Simulation summary

- a-InGaZnO4 obtained at a quenching rate of 270 K ps⁻¹, O atom (of a hydroxyl; neighbours In at 2.18 Å (which has 5 O), In at 2.20 Å (5 O), Zn at 2.45 Å (4 O); H at 0.990 Å; 0.99 Å from the defect) at an O vacancy holding two H (charge +2; as one H on metal and a hydroxyl; the missing O was bonded to 2 In and 2 Ga; nearest metals Ga at 1.8 Å, In at 2.0 Å, Ga at 2.4 Å, In at 2.6 Å and In at 3.7 Å): LAK on r²SCAN geometries (remark: such values missed their lab check; a learned potential made the glass) ¹⁷O NMR quadrupolar coupling parameter C_Q -5.35 MHz, quadrupolar asymmetry parameter ηQ 0.23